Computed values

AlN(0001), with OH on three in four of the top Al atoms and H2O on the rest, after adsorbing 8.0 HF per nm², 1.00 nm² cell by r2SCAN+rVV10 (remark: a rebuilt layer, which a real surface needn't reach; from a provisional projection; the polar slab has an unscreened field; the starting surface has a lower form) => mean ICOHP of the intact Al–N back bonds before modification, for surface Al bonded to 1 F of the added atoms -5.79 eV, post-modification mean ICOHP of surviving back bonds to N at surface Al bonded to 1 added F -5.51 eV
GaN(10-10) terminated by one NH2 per top Ga and one H per top N, loaded with 2.0 HF/nm², 0.99 nm^2 surface supercell by r2SCAN+rVV10 (remark: from a provisional projection) => mean ICOHP of the intact Ga–N back bonds before modification, for surface Ga bonded to 1 F of the added atoms -5.46 eV, post-modification mean ICOHP of surviving back bonds to N at surface Ga bonded to 1 added F -5.79 eV